amorphous In-Ga oxide (In:Ga = 1:2), In atom (bonded to 6 O; 2.55 Å from the defect) at interstitial H (charge +1; as a hydroxyl; nearest metals Ga at 2.4 Å, Ga at 2.5 Å, In at 2.5 Å, Ga at 2.6 Å and In at 2.8 Å) by LAK on r2SCAN geometries (remark: such values missed their lab check, which had only other elements; a learned potential made the glass) → ¹¹⁵In NQCC (C_Q) -218 MHz
bare Co(0001) substrate, ordered monolayer of the thiol C11H22S (R-SH → RS* + ½ H2, R = undec-10-enyl), 4.76 molecules per nm², 1 per cell by rev-vdW-DF2 (remark: not checked against measurements) → ΔE<sub>rxn</sub> per molecule (vs uncoated surface + gas, negative if favourable) -2.53 eV, grafting energy per unit area from the vapour onto the ungrafted surface (negative = favourable) -12.0 eV/nm², work function of the surface without the monolayer 5.22 eV
reaction AlCpI2* → AlI2* + (Cp)* on Al-terminated Ni2Al3(10-11) by harmonic transition-state theory on optB88-vdW//rev-vdW-DF2 (remark: the same calculation in rev-vdW-DF2 missed its lab check on barriers; an adsorbate's ring lies on the surface, and has nearly left its metal) → log₁₀ of the forward rate constant k<sub>f</sub> (s⁻¹) at 200 °C 6.5, log₁₀ of the forward rate constant k<sub>f</sub> (s⁻¹) at 300 °C 7.7, log₁₀ of the forward rate constant k<sub>f</sub> (s⁻¹) at 400 °C 8.5
antipolar Pbca phase of HfO<sub>2</sub> with Y and Mo substituted on 12.5% and 6.25% of the cation sites, respectively, stress-free, one quasi-random Hf26Y4Mo2O64 cell by r2SCAN+rVV10 → mean net Bader charge of Y 2.25 e, mean net Bader charge of Hf 2.73 e, mean net Bader charge of Mo 2.84 e, mean net Bader charge of O -1.34 e
4H-silicon carbide, H-O pair (H<sub>i</sub>–O<sub>C</sub>), on the quasi-cubic site of C, net spin 0 μB at charge +1 and 1 μB at charge 0, in a metastable form at charge +1 by DD-r2SCAN (remark: the carrier changes its orbital on the way; such barriers missed their lab check, and real ones can be far lower) → Marcus barrier for electron capture in charge state +1 0.00 eV
In-Ga-Zn oxide (amorphous, 2:1:2 metal atomic ratio), O atom (bonded to 1 Ga and 3 Zn; 3.19 Å from the defect) at an O vacancy holding one H (charge -1; as H on metal; the missing O was bonded to 1 Ga and 3 Zn; nearest metals Zn at 1.7 Å, Ga at 2.1 Å, Zn at 2.5 Å, Zn at 2.8 Å and In at 2.8 Å) by DFT (r2SCAN) (remark: not checked against measurements; a learned potential made the glass; it may ionize in a larger cell; metals trap two of the electrons, and in HSE06 such forms are almost never as stable as charge +1; without the cell's charged background, about 0.2 eV higher per unit of positive charge; with the core hole its sign may differ) → initial-state contribution to the O 1s binding energy shift from the average over O atoms in the defect-free film -0.85 eV, initial-state oxygen 1s core-electron binding energy minus that of the same atom without the defect -0.49 eV
hydroxylated anatase TiO<sub>2</sub>(001) surface (4.7 terminal OH/nm²), surface Ti atom (bonded to 5 O, and to O of the adsorbate; 1.6 Å below the adsorbate-free surface's top heavy atom) beside intact adsorbed EtOH, coverage 0.78 per nm² by PBEsol ΔSCF on r2SCAN+rVV10 geometries (remark: the real surface's full reconstruction is left out; its calibration, in a metal, may not carry over; less sure for a transition metal in a compound) → Ti 2p3/2 core ionization energy (relative to the vacuum level of the surface with no adsorbate, calibrated using one experimental peak) 463.09 eV
bare tetragonal SrTiO3(001), TiO2-ended, ordered monolayer of the alcohol C12H26O (R-OH → RO* + H*, R = dodecyl, H* on a surface anion) by BEEF-vdW on rev-vdW-DF2 geometries (remark: not checked against measurements; a small difference, which magnifies errors; at one density or more, protons moved, so the layer isn't quite the equation's product) → energy change per molecule added on taking the packing density from 3.30 to 4.95 per nm² (negative if energy is released) -1.4 eV
In-Ga-Zn oxide (amorphous, 3:1:1 metal atomic ratio), In atom (bonded to 5 O; to 6 O without the defect; 2.23 Å from the defect) at an O vacancy (charge +2; the missing O was bonded to 3 In and 1 Zn; nearest metals In at 2.2 Å, In at 2.4 Å, Zn at 2.7 Å, In at 2.7 Å and Zn at 2.9 Å) by DFT (r2SCAN) (remark: not checked against measurements; a learned potential made the glass; without the cell's charged background, about 0.2 eV higher per unit of positive charge; with the core hole its sign may differ) → initial-state contribution to the In 1s binding energy shift from the average over In atoms in the defect-free film 0.55 eV, initial-state indium 1s core-electron binding energy minus that of the same atom without the defect 0.65 eV
the reactant complex of the gas-phase abstraction Cu(P(CH3)3)Cp + OH → Cu(P(CH2)(CH3)2)Cp + H2O, doublet by PBE0-D3(BJ)//ωB97X-D3(BJ) (remark: not checked against measurements) → ΔH(298 K) relative to separated reactants -168.7 kJ/mol
the reaction AlH(CH3)2* → AlH(CH3)* + CH3* on Al/Sc-terminated Al3Sc(111) precovered with 2.5 (MeCp) per nm², 2.03 nm² cell by RPBE//rev-vdW-DF2 (remark: the surface itself rearranges; the layer rearranges into a higher form than its reference, and a lower one may exist; may include a further rebuilding of the surface) → forward activation barrier from the adsorbed reactant 0.54 eV
gas-phase dissociative ionization e⁻ + WO2(OtBu)2 → WO2(OtBu)⁺ + OtBu + 2 e⁻ by B2GP-PLYP-D3(BJ)//ωB97X-D3(BJ) (remark: not checked against measurements) → minimum energy thermochemically required for the reaction at 0 K 13.22 eV